| Compound | Case | Method | Rise of the departing fragment (at 13.28 fs) [Å] | Rise of the departing fragment (at 24.08 fs) [Å] | Rise of the departing fragment (at 37.79 fs) [Å] | Rise of the departing fragment (at 52.39 fs) [Å] | Rise of the departing fragment (at 68.07 fs) [Å] | Rise of the departing fragment (at 88.67 fs) [Å] |
|---|---|---|---|---|---|---|---|---|
| reconstructed m-HfO2(001) (initially bare) with 0.9 O→S substitutions per nm² | recoil ejection of HfS from the surface, kick along the outward normal to the group HfS as a whole with ligands that it shared with its neighbours, which has 5 Hf-O and 2 S-Hf bonds to the surface and whose Hf lies 0.88 Å below the highest atom, 1.06 nm² cell at 0 K, one trajectory after a recoil of 21.61 eV, the departing fragment being the kicked atoms with any ligands that hung on them, less any that have broken away | r2SCAN molecular dynamics | 0.58 | 1.02 | 1.53 | 2.03 | 2.51 | 3.02 |